Al₃In₂P₄Sb (space group Cm, monoclinic), (010) face, 8.2 Å slab / GGA-PBEsol / computed bandgap energy 1.2 eV
Ti₅MgN₆ (space group C2/m, monoclinic), (010) face, 13.4 Å slab / HSE12s / computed bandgap energy 0.0 eV